First-principles data

Task: estimate the TPSS result for AlGaP2O8 (C2) (remark: doubtful: it includes the strain energy of another functional's geometry).
Answer: energy of mixing from GaPO4 and AlPO4 in the C2221 structure 0.489 meV/atom